When Mg2YAs2(11-20) in No. 164 (10.7-Å-thick slab) is calculated with PBEsol, the density of states within about 0.2 eV of the Fermi energy is 0.430 states/eV per atom.
When Fe5Pt5Pd2(100) in No. 12 (6.0-Å-thick slab) is calculated with r²SCAN, the density of states within about 0.2 eV of the Fermi energy is 0.737 states/eV per atom, the spin polarisation in the vicinity of the Fermi level is -45.91 % and the maximum local spin moment is 3.412 μB.
We ran HSE12s+SOC on InTeS(100) in No. 63 (7.8-Å-thick slab) (remark: doubtful) and found that its density of states within about 0.2 eV of the Fermi energy is 0.288 states/eV per atom.
We ran rMGGAC on rock-salt InAs(001) in No. 225 (11.3-Å-thick slab) (remark: doubtful: the run may have ended in a false, metastable or unconverged electronic or spin state) and found that its density of states within about 0.2 eV of the Fermi energy is 0.471 states/eV per atom.
When AlB2-type CrB2(10-11) in No. 191 (3.9-Å-thick slab) is calculated with HSE06, the density of states within about 0.2 eV of the Fermi energy is 0.186 states/eV per atom, the spin polarisation in the vicinity of the Fermi level is 19.42 % and the maximum local spin moment is 1.984 μB.
When Nb2Co2In in P4/mbm is calculated with MS0, the density of states within about 0.2 eV of the Fermi energy is 0.724 states/eV per atom.
We ran HSE12s on Ru3CuAl2 in No. 164 and found that its density of states within about 0.2 eV of the Fermi energy is 0.778 states/eV per atom.
When BaPdAgZn(11-20) in No. 160 (9.0-Å-thick slab) is calculated with PBEsol (remark: doubtful), the density of states within about 0.2 eV of the Fermi energy is 0.385 states/eV per atom.
We ran TM on MnNiSTe in No. 160 and found that its density of states within about 0.2 eV of the Fermi energy is 0.526 states/eV per atom, its average electron speed at the Fermi level is 3.768 10⁵ m/s, its spin polarisation in the vicinity of the Fermi level is 36.75 % and its maximum local spin moment is 3.850 μB.
We ran HISS on V5Cr4Ni in No. 123 and found that its density of states within about 0.2 eV of the Fermi energy is 0.551 states/eV per atom.
We ran PBEsol on a (010) film of TaW2Mo (~11 Å thick, indexed on the ordered crystal's axes) and found that its density of states within about 0.2 eV of the Fermi energy is 0.641 states/eV per atom.
We ran HSE06 on Ir2PdGa3(101) in No. 123 (5.6-Å-thick slab) and found that its density of states within about 0.2 eV of the Fermi energy is 0.302 states/eV per atom.
We ran HSE06 on TiPt8 in I4/mmm and found that its density of states within about 0.2 eV of the Fermi energy is 0.739 states/eV per atom.
We ran LDA on Be2Hf in No. 191 and found that its density of states within about 0.2 eV of the Fermi energy is 0.554 states/eV per atom and its average electron speed at the Fermi level is 4.789 10⁵ m/s.
We ran r²SCAN on rock-salt NpTe (remark: doubtful: the run may have ended in a false, metastable or unconverged electronic or spin state) and found that its density of states within about 0.2 eV of the Fermi energy is 2.319 states/eV per atom, its average electron speed at the Fermi level is 1.307 10⁵ m/s, its spin polarisation in the vicinity of the Fermi level is 82.12 % and its maximum local spin moment is 4.132 μB.
When Mn2Ge(001) in No. 139 (12.3-Å-thick slab) is calculated with PBEsol+SOC, the density of states within about 0.2 eV of the Fermi energy is 0.911 states/eV per atom, the maximum local spin moment is 2.499 μB and the maximum on-site orbital magnetic moment (absolute value) is 0.022 μB.